formula & symmetry & functional & Sommerfeld coefficient γ [mJ/(mol K²)] \\
\hline
CaBeGe & P-6m2 & PBEsol with the coupling to phonons & 3.82 \\
ZnIr$_2$B$_2$ & I4/mmm & PBEsol with the coupling to phonons & 1.77 \\